Calculated properties

HSE06 ΔSCF on r2SCAN+rVV10 geometries predicts that an O atom (bonded to C and Hf; one of 2 alike) of intact adsorbed Hf(OMe)4 on dehydrated a-SiO2 (strained, exposed Si sites, 1.4 free OH nm⁻²) (θ = 0.69 nm⁻²) (remark: not checked against measurements; one small patch, and a learned potential made the glass; the surface is metastable, as it has a lower form; at best metastable, as a reacted form is lower) has an O 1s core-level shift (CLS) from the O with bonded neighbors C and Hf in an isolated Hf(OMe)4 molecule of 1.06 eV.
DD-PBE0 on HSE06 geometries predicts that interstitial hydrogen in zincblende SiGe (F-43m) (an ordered alloy, charge 0, spin 1/2, about C3v symmetry, nucleus: Ge with 4 Si at 2.41 to 2.75 Å, with the most spin) (remark: this charge is never the stable one; probably depends on the cell's size; sensitive to the k-mesh; the isotropic part lacks core polarization) has a ⁷³Ge isotropic HF parameter a of -37.5 MHz and a b(⁷³Ge) (hyperfine tensor with A∥ = a + 2b) of -6.91 MHz.
r2SCAN meta-GGA predicts that wurtzite Al0.75Sc0.25N with Si on 6.25% of the cation sites and compensating vacancies on 2.08% of the cation sites ((0001) film at -3% biaxial strain, one quasi-random Al32Sc12Si3N48 cell) (remark: not checked against measurements) has a unit-cell edge length a of 3.119 Å and a cell length c of 5.138 Å.
harmonic transition-state theory on rev-vdW-DF2 predicts that the dissociation of adsorbed Al(N(CH3)2)F2 into adsorbed AlF2 and adsorbed N(CH3)2 on Al/Co-terminated CoAl(110) (remark: this method missed its lab check on barriers) has a log10 kf(200 °C) in s⁻¹ of 6.0, a log10 kf(300 °C) in s⁻¹ of 7.2, a log10 kf(400 °C) in s⁻¹ of 8.0, a base-10 logarithm of the per-site reverse rate constant in s⁻¹ at 300 °C and unit coverages of 8.5 and a log10 of the reactive sticking probability at 300 °C of 0.0.
rev-vdW-DF2 gives the elementary step CH3C(CH3)CH3* + * → CH3C(CH2)CH3* + H* on Ru(10-15) (remark: this method missed its lab check) a barrier height from the adsorbed reactant to the transition state of 0.08 eV.
PBEsol with spin–orbit coupling + Landauer transport gives C at the Σ5 (310)[001] symmetric tilt grain boundary in fcc Ir (interstitial, 1.07 solute atoms per nm²) (remark: the same calculation in r2SCAN missed its lab check on pure metals' clean boundaries; may not be converged) an added area-specific resistance vs. the undoped boundary of -0.019 fΩ m², an AR of 0.807 fΩ m², an average probability of electron reflection of 61.2 % and a Landauer conductance per unit cross-sectional area of 0.7582 ×10¹⁵ S/m².
LAK on r2SCAN geometries gives an O atom (bonded to 3 Ga and 1 Zn; 3.31 Å from the defect) at an O vacancy (charge 0; the missing O was bonded to 2 In and 1 Ga; nearest metals Ga at 1.6 Å, In at 1.8 Å, In at 2.4 Å, Ga at 3.3 Å and Zn at 3.4 Å) in InGaZnO4 (amorphous, quench rate = 3 K/ps) (remark: such values missed their lab check; a learned potential made the glass) a ¹⁷O quadrupolar coupling constant C_Q of 2.73 MHz.
B2GP-PLYP-D3(BJ)//ωB97X-D3(BJ) predicts that gaseous PtMe2 (name: dimethylplatinum) (remark: not checked against measurements) has an ionisation energy (vertical) of 8.47 eV, an adiabatic ionization energy of 8.43 eV, an AEA of 0.78 eV and a first VDE of the corresponding monoanion of 1.99 eV.
rev-vdW-DF2 gives RhCp adsorbed on Rh(111) (remark: this method missed its lab check) a formation energy with Rh(s), CH4(g) and H2(g) as reference states of 5.08 eV.
HSE06 hybrid DFT gives a phosphorus atom occupying an oxygen lattice site in ZrO2 (P42/nmc) (using elemental reference phases for the atomic chemical potentials) (remark: not checked against measurements) a formation energy at the VBM for charge state +1 of 4.34 eV and a formation energy at the VBM for charge state -1 of 11.87 eV.
harmonic transition-state theory on rev-vdW-DF2 predicts that the elementary step CH3Cl* + * → CH3* + Cl* on Al3Ti(110) with Al termination (remark: this method missed its lab check on barriers) has a log10 kf(200 °C) in s⁻¹ of 5.2, a log10 kf(300 °C) in s⁻¹ of 6.5, a log10 kf(400 °C) in s⁻¹ of 7.4, a base-10 logarithm of the per-site reverse rate constant in s⁻¹ at 300 °C and unit coverages of -6.3 and a log10 of the reactive sticking probability at 300 °C of -5.5.
optB88-vdW//r2SCAN+rVV10 gives the reaction HfCl4 → HfCl3* + Cl* at a full inhibitor layer of ethanethiol (bound by EtSH → C2H5S* + ½ H2; 6.1 per nm²) on bare tungsten(110) (A = 1.48 nm² per cell) (remark: not checked against measurements; an unconfirmed saddle; other bonds change too; the inhibitors move aside, over an unknown barrier) a transition-state energy referenced to the reactants at infinite separation of -0.67 eV and an inhibitor-induced shift in transition-state energy (inhibited minus uninhibited surface, each at its best site) of 1.78 eV.
r2SCAN on r2SCAN+rVV10 geometries predicts that one N2 molecule in HfSiO4 in the amorphous state (lowest-energy interstitial site of one cell, centre 2.59 Å from the nearest pristine host atom, shortest contact with the host N···O 2.65 Å) (remark: not checked against measurements; a learned potential made the glass) has an energy of solution from the gas phase (negative if energetically favourable) of 0.27 eV.
optB88-vdW//rev-vdW-DF2 predicts that on Mo(111), the step Mo(cyclo-CCHCHCHCHCH)(C6H6)(a) → Mo(C6H6)(a) + cyclo-CCHCHCHCHCH(a) (remark: the same calculation in rev-vdW-DF2 missed its lab check) has a barrier height from the adsorbed reactant to the transition state of 0.35 eV.
DFT (PBEsol) predicts that TiN (Fm-3m) (in uniaxial strain normal to (100), lateral lattice held) (remark: not checked against measurements; in r2SCAN an instability sets in before the peak) has an ideal strength under uniaxial strain (first maximum of the true stress) of 38.7 GPa and an engineering tensile strain at peak stress of 15 %.
ωB97X-D3(BJ) gives the gas-phase ligand exchange Si(CH3)3(N(CH3)2) + AlH3 → SiH(CH3)2(N(CH3)2) + AlH2(CH3) a r(Si–H) for the bond formed in the first product of 1.49 Å, a Mayer bond order of the new Si-H bond in the first product of 0.94, a q_Si (Hirshfeld, product 1) of 0.39 e, an interatomic distance R(Al-C) of the newly created bond in the second product of 1.95 Å, a MBO of the newly formed Al–C bond in product 2 of 1.07 and a Hirshfeld (stockholder) charge on the second product's Al atom of 0.52 e.
LAK on r2SCAN geometries gives an O atom (bonded to 2 In and 1 Zn at 1.92 to 2.09 Å) in a-InGaZnO (In:Ga:Zn = 4:1:1) (defect-free, melt-quenched sample 2) (remark: such values missed their lab check; a learned potential made the glass) a ¹⁷O quadrupolar coupling constant C_Q of 3.90 MHz.
r2SCAN+rVV10//rev-vdW-DF2 predicts that adsorbed BHOC(CH3)(CHC(CH3)(O)) on Co(0001) (remark: the same calculation in rev-vdW-DF2 missed its lab check) has an energy of formation from BH3(g), H2O(g), CH4(g) and H2(g) of 2.84 eV.
DFT (PBEsol) gives Br migration by the interstitial mechanism in monoclinic HfO2 (P21/c) (path: the lowest for long-range travel within one plane, charge +1) (remark: not checked against measurements) a migration barrier Em of 1.75 eV.
LC-ωPBE-D3(BJ)/SMD//B3LYP-D4 predicts that aqueous-phase scission of the boron–nitrogen bond in B(OH)2-NHSiH3 (a molecular model for SiBN) by HF (3 additional explicit waters, etchant concentration 1 mol/L, associative mechanism, alternative to the lowest-energy path located) (remark: this method missed its lab check) has an activation free energy at 25 °C (largest rise from the reactants or any earlier minimum) of 75.2 kJ/mol.
ωB97M-V/SMD//B3LYP-D4 gives Si-N acid hydrolysis of Si(OSiH3)3-NHSiH3 (SiON cluster model) by H3O⁺(aq) (1 M etchant, 3 more waters treated explicitly, associative channel) (remark: this method missed its lab check) a reactant complex (RC) electronic energy relative to infinitely separated reactants of -34.3 kJ/mol, a ΔE‡_el (separated reactants → TS1, Si-O bond formation) of -25.4 kJ/mol, an electronic energy of the intermediate (IM, adduct) relative to the separated-reactant asymptote of -42.8 kJ/mol, an electronic energy of TS2 (Si-N bond cleavage and H transfer) relative to the separated reactants of -20.3 kJ/mol and an E_elec(PC) rel. to isolated reactants of -92.9 kJ/mol.
r2SCAN with HSE06 band edges predicts that a nickel atom occupying a lanthanum lattice site in A-type La2O3 (remark: such peaks were too low in GaN; this method missed its lab check on levels) has an emission peak energy for radiative hole capture in charge state -2 of 2.10 eV.
r2SCAN+rVV10//rev-vdW-DF2 predicts that SiHOC(CH3)(CHC(CH3)(O)) on the Si-terminated NiSi2(111) surface (remark: the same calculation in rev-vdW-DF2 missed its lab check) has an energy of formation from CH4(g), H2O(g), SiH4(g) and H2(g) of 3.64 eV.
r2SCAN+rVV10 gives polar o-Hf0.5Zr0.5O2 with 18.8% of the cations replaced by Lu and 4.69% of the O sites left vacant as compensation (stress-free, Hf13Zr13Lu6O61 SQS supercell, one configuration) (remark: the polar phase is strongly distorted) an effective coordination of O atoms of 3.4 and a mean bond length around O of 2.148 Å.